At the r2SCAN+U level, the (001) facet of Al₄MnNiO₉ (Cc) shows a surface energy of 1.8 J/m2.